Co(0001) with an adatom, added Co atom (originally bonded to 3 Co) carrying 2 Cl, 1.31 nm² cell by r2SCAN+rVV10 → Bader charge of the Co atom 0.52 e, Q_Bader(ligands, total) -1.16 e, Δz of the Co atom (positive outward) 0.08 angstrom, shortest surface bond of the Co atom 2.28 angstrom, number of surface bonds retained by the Co atom 4